DFT results

formula  space group  case  method  remark  result
zinc-blende aluminium arsenide  F4̄3m  Cr dopant on an Al site, charge state -1, 4 unpaired electrons, free-carrier scattering neglected, defect concentration 1 × 10²⁰ cm⁻³  PBEsol (partly with r2SCAN force constants) + T-matrix and Boltzmann transport  the same calculation in r2SCAN missed its lab check on dopants that give free carriers; the defect's scattering is probably a little low; leaves out scattering by the defect's spin or reorientation; from a small supercell, whose images affect the defect strongly; sensitive to a small gap between the defect's levels  mean phonon-defect scattering rate at 0.5 THz (force-constant perturbation only) 0.39 ns⁻¹; mean phonon-defect scattering rate at 1 THz (force-constant perturbation only) 15 ns⁻¹; mean phonon-defect scattering rate at 1.5 THz (force-constant perturbation only) 170 ns⁻¹; mean phonon-defect scattering rate at 2 THz (force-constant perturbation only) 160 ns⁻¹; mean phonon-defect scattering rate at 3 THz (force-constant perturbation only) 68 ns⁻¹; mean phonon-defect scattering rate at 4 THz (force-constant perturbation only) 58 ns⁻¹
one molybdenum atom incorporated substitutionally on the tantalum sublattice 3.7 Å beneath the epsilon-TaN(101̄1) surface terminated by nitrogen  -  -  rev-vdW-DF2  -  Δz of Mo from the topmost clean-surface atoms (positive outward) -3.71 Å; off-centre displacement of the molybdenum atom 0.01 Å; distance from the molybdenum atom to its nearest nitrogen neighbor 2.13 Å; distance from the molybdenum atom to its nearest tantalum neighbor 2.92 Å; Bader effective charge of Mo 1.36 e; Δr_max (host atoms) 0.03 Å
a-Ta₂O₅ with OH coverage of 4.7 nm⁻²  -  N atom (in C7H12NOZr; bonded to 2 C and Zr) of the adsorbed product of the step O-Zr(C5H5)(NMe2)2* + H2O → O-Zr(C5H5)(NMe2)(OH)* + HNMe2 (earlier: ZrCp(NMe2)3 binds at O-H and loses NMe2 as HNMe2), at a coverage of 0.79/nm²  r2SCAN+rVV10  one small patch, and a learned potential made the glass; the surface is metastable, as it has a lower form; the product may have lower forms  shortest N–C bond length 1.44 Å; maximum N–C bond length 1.46 Å; bonded N–Zr distance 2.03 Å; height relative to the topmost heavy atom of the surface before adsorption 1.1 Å
SiH₄* → SiH₃* + H* on the Si-terminated CoSi₂(111) surface with 1.8 PF₃/nm² preadsorbed  -  slab area 1.12 × 10⁻¹⁴ cm² per cell  harmonic transition-state theory on rev-vdW-DF2  this method missed its lab check on clean surfaces' barriers  base-10 logarithm of the forward reaction rate constant in s⁻¹ at 200 °C 6.7; base-10 logarithm of the forward reaction rate constant in s⁻¹ at 300 °C 7.7; base-10 logarithm of the forward reaction rate constant in s⁻¹ at 400 °C 8.3; log10 of the reverse rate constant in s⁻¹ at 300 °C, per site at unit coverages 2.0; log10 of the unblocked reaction probability per gas-surface encounter at 300 °C (no blocking by the layer) -3.9